Calculated properties

PBE predicts that rhombohedral CoNiSi4 (space group R-3m, No. 166) has a DOS within ~0.2 eV of E_F of 0.189 states/eV per atom. LDA predicts that a two-dimensional (2D) nanosheet of 1T-tantalum(IV) selenide (layer count 2) has a DOS within ~0.2 eV of E_F of 0.536 states/eV per atom. r²SCAN predicts that a (010) thin film of NiCu2 (≈11 Å thick, Cu → Al substitution at the outermost Cu sites) has a DOS within ~0.2 eV of E_F of 0.509 states/eV per atom. RPBE gives a (001) thin film of gallium(III) nitride (≈8 Å thick, Ga → Ti substitution at the outermost Ga sites) a DOS within ~0.2 eV of E_F of 0.410 states/eV per atom. WC predicts that the (111) facet of cubic Zr3Al (space group Pm-3m, No. 221) (t_film = 10.1 Å) has a DOS within ~0.2 eV of E_F of 1.493 states/eV per atom. PBE predicts that the (11-20) facet of rhombohedral RuIr (space group R-3m, No. 166) (t_film = 8.0 Å) (remark: doubtful) has a DOS within ~0.2 eV of E_F of 1.285 states/eV per atom. r²SCAN gives the (0001) facet of trigonal Al2Cu (space group P-3m1, No. 164) (t_film = 18.7 Å) a DOS within ~0.2 eV of E_F of 0.377 states/eV per atom. PBEsol gives the (100) surface of ZrTiGeSi3 (space group C2) (6.5 Å film) a DOS within ~0.2 eV of E_F of 0.599 states/eV per atom. vdW-DF-cx predicts that the (110) facet of tetragonal CoCuAl2 (space group P4/mmm, No. 123) (t_film = 10.2 Å) has a DOS within ~0.2 eV of E_F of 0.478 states/eV per atom and a largest on-site spin moment of 0.557 μB. rev-vdW-DF2 predicts that black arsenic has a DOS within ~0.2 eV of E_F of 0.066 states/eV per atom. PBE predicts that the (100) facet of tetragonal LaPt2GeSi (space group P4/nmm, No. 129) (t_film = 4.4 Å) has a DOS within ~0.2 eV of E_F of 0.748 states/eV per atom. PBEsol predicts that the (11-20) facet of rhombohedral Pb2CGe (space group R3m, No. 160) (t_film = 8.2 Å) (remark: doubtful) has a DOS within ~0.2 eV of E_F of 0.456 states/eV per atom. LDA gives the (010) facet of orthorhombic CoCuGeSi (space group Pmn21, No. 31) (t_film = 16.9 Å) a DOS within ~0.2 eV of E_F of 0.484 states/eV per atom. LDA predicts that Hf2VS4Se2 (space group Cm) has a DOS within ~0.2 eV of E_F of 0.491 states/eV per atom, a DOS spin polarization near E_F of 79.85 % and a largest on-site spin moment of 1.125 μB. PBE gives the (110) surface of rock-salt MnO (space group Fm-3m) (4.7 Å film) (remark: not the ground state) a DOS within ~0.2 eV of E_F of 0.600 states/eV per atom, a DOS spin polarization near E_F of 44.75 % and a largest on-site spin moment of 4.298 μB. PBEsol gives a (111) thin film of elemental silver (≈9 Å thick, Ag → Cu substitution at the outermost Ag sites) a DOS within ~0.2 eV of E_F of 0.300 states/eV per atom. r²SCAN gives the (100) surface of C54 TiSi2 (space group Fddd) (6.0 Å film) a DOS within ~0.2 eV of E_F of 0.608 states/eV per atom. PBE gives the (110) facet of tetragonal TiVC2 (space group P4/mmm, No. 123) (t_film = 4.2 Å) a DOS within ~0.2 eV of E_F of 0.432 states/eV per atom. rev-vdW-DF2 gives a two-dimensional (2D) nanosheet of monoclinic HfSnSe4 (space group P2/m, No. 10) (layer count 3) a DOS within ~0.2 eV of E_F of 0.279 states/eV per atom. PBEsol gives a (001) thin film of Co2Ni2Cu (~12 Å thick, indexed on the ordered crystal's axes, outermost Co replaced by Ir) a DOS within ~0.2 eV of E_F of 1.300 states/eV per atom, a DOS spin polarization near E_F of -41.61 % and a largest on-site spin moment of 1.691 μB. LDA predicts that the (100) facet of orthorhombic Mo2CSi (space group Pmn21, No. 31) (t_film = 6.0 Å) has a DOS within ~0.2 eV of E_F of 0.507 states/eV per atom. PBE gives PdMg3 (space group Pm-3m) a DOS within ~0.2 eV of E_F of 0.322 states/eV per atom. PBE+rVV10L predicts that a (100) thin film of CoFe (≈8-Å-thick layer) has a DOS within ~0.2 eV of E_F of 1.077 states/eV per atom and a largest on-site spin moment of 2.922 μB. PBE gives tetragonal TeSe (space group P4/mmm, No. 123) a DOS within ~0.2 eV of E_F of 0.557 states/eV per atom and a mean magnitude of the group velocity on the Fermi surface of 14.16 10⁵ m/s.